Computed values

compound & system & method & remark & log10 of the prefactor of the reaction from the adsorbed state in s⁻¹ (250 °C) & log10 of the rate constant of the reaction from the adsorbed state in s⁻¹ (250 °C) \\
\hline
a-SiO2 with an OH site density of 4.1 sites/nm² & reaction O-[C3H9Si]* + Ru(EtCp)(dmpd) → O-Ru(EtCp)* + [C3H9Si]dmpd (Ru(EtCp)(dmpd) = (2,4-dimethylpentadienyl)(ethylcyclopentadienyl)ruthenium) at a full inhibitor layer of (dimethylamino)trimethylsilane (bound by SiMe3(NMe2) + H* → SiC3H9* + C2H7N; 2.8 per nm²), 1.45 nm² cell, gas at 10 Pa & transition-state theory on r2SCAN+rVV10 & not checked against measurements; from a constrained structure, not a true saddle; one patch of a glass that a learned potential made; the slab has a lower form; with estimated vibrations & 13.4 & -24.6 \\
bare Cu(111) & reaction MeSO3H → CH3O3S* + H* (by C-H scission; MeSO3H = methanesulfonic acid), 0.88 nm² cell, gas at 10 Pa & transition-state theory on r2SCAN+rVV10 & this method missed its lab check on sticking probabilities; with estimated vibrations & 12.7 & 0.4 \\
clean (0001) surface of ruthenium & reaction Hf(NMe2)4 → Hf(NMe2)3* + NMe2* (Hf(NMe2)4 = tetrakis(dimethylamido)hafnium) at a full inhibitor layer of 2,2,6,6-tetramethyl-3,5-heptanedione (enol) (bound by Hthd → C11H19O2* + ½ H2; 1.9 per nm²), 1.57 nm² cell, gas at 10 Pa & transition-state theory on r2SCAN+rVV10 & not checked against measurements; from a constrained structure, not a true saddle; with estimated vibrations & 8.6 & -36.8 \\
a-Si3N4 with 4.3 NH2/nm² and 4.3 NH/nm² & reaction [C2H3O2]* + Ru(EtCp)(NC4H4) → EtCp* + [C2H3O2]Ru(NC4H4) (Ru(EtCp)(NC4H4) = (ethylcyclopentadienyl)(pyrrolyl)ruthenium) at a full inhibitor layer of acetic acid (bound by AcOH + NH2* → C2H3O2* + NH3; 4.3 per nm²), less one molecule per cell,, 1.16 nm² cell, gas at 10 Pa & transition-state theory on r2SCAN+rVV10 & not checked against measurements; from a constrained structure, not a true saddle; its edge-sharing tetrahedra may be unusually reactive; one patch of a glass that a learned potential made; the slab has a lower form; with estimated vibrations & 12.2 & -38.2 \\
bare (100) face of TiN & reaction [C4H9O3P]H* + Mo(NtBu)2(NMe2)2 → [C4H9O3P]Mo(NtBu)2(NMe2)* + HNMe2 (Mo(NtBu)2(NMe2)2 = bis(tert-butylimido)bis(dimethylamido)molybdenum) at a full inhibitor layer of butylphosphonic acid (bound by BuPO3H2 → PC4H10O3* + ½ H2; 5.6 per nm²), 1.78 nm² cell, gas at 10 Pa & transition-state theory on r2SCAN+rVV10 & not checked against measurements; from a constrained structure, not a true saddle; its electronic state is in doubt; with estimated vibrations & 8.6 & -78.5 \\
bare W(110) & reaction [C8H20NSi]* + HfCl4 → Cl* + [C8H20NSi]HfCl3* at a full inhibitor layer of butyl(dimethylamino)dimethylsilane (bound by SiMe2(nBu)(NMe2) → SiC8H20N* + ½ H2; 2.0 per nm²), less one molecule per cell,, 1.48 nm² cell, gas at 10 Pa & transition-state theory on r2SCAN+rVV10 & not checked against measurements; from a constrained structure, not a true saddle; with estimated vibrations & 11.8 & 2.6 \\